Simulation summary

At the r²SCAN level, one additional O atom incorporated in an amorphous W₅₀Si₂₀N₃₀ matrix (in one cell, at the most stable site, with nearby atoms Si 1.65, W 2.00, W 2.15 Å away) (remark: a learned potential made the glass) shows a Bader charge Q_B of oxygen of -1.43 e, an O partial volume (approx.) of 11.8 Å^3 and a maximum host-atom displacement d_max (found for tungsten) of 0.56 Å.
At the RPBE//rev-vdW-DF2 level, the reaction Ti(CH3)Cl3(g) + 2 SiHCl3(g) + 4 H2(g) → TiSi2(s) + CH4(g) + 9 HCl(g) (remark: this method missed its lab check, putting depositions too far uphill) shows a ZPE-uncorrected reaction energy (electronic energies only) of 5.54 eV, a reaction Gibbs energy at 200 °C with all gaseous species at partial pressures of 1 bar of 3.77 eV, a reaction Gibbs energy at 300 °C with all gaseous species at partial pressures of 1 bar of 3.38 eV and a reaction Gibbs energy at 400 °C with all gaseous species at partial pressures of 1 bar of 3.00 eV.
According to r²SCAN, solute Co atoms in Ni₂Al₃ (space group P3̄m1) (chemical-potential range limited by precipitation of the pure elements or by vacancies forming spontaneously, without other compounds as competing phases) (remark: this method missed its lab check; this route is in doubt) has an activation energy for Al-vacancy-mediated diffusion at equilibrium under Ni-rich conditions, referenced to the most stable site of 3.30 eV and an activation energy for Al-vacancy-mediated diffusion at equilibrium under Al-rich conditions, referenced to the most stable site of 7.03 eV.
At the HSE level, Ti_Hf-Zr_Hf in monoclinic HfO₂ (charge -1, spin 1/2, about C1 symmetry, nucleus: Hf with 7 O at 2.05 to 2.25 Å, 3.41 Å from the atom with the most spin) (remark: hardly checked against measurements for such a metal; the isotropic part lacks core polarization) shows a ¹⁷⁷Hf isotropic hyperfine parameter a_iso of 7.26 MHz and an axial part (A∥ − A_iso)/2 of the ¹⁷⁷Hf hyperfine tensor of 0.18 MHz.